DFT results

PET-MAD-S 1.6 (machine-learned potential) run on HgGa4P4Te in R3m, rhombohedral finished: single-crystal elastic constant C44 = 23.06 GPa, isotropic Poisson ratio (VRH) = 0.295, polycrystalline longitudinal elastic wave velocity v_l = 4.570 km s⁻¹, isotropic aggregate V_S = 2.465 km s⁻¹, Debye temperature (elastic) = 289.8 K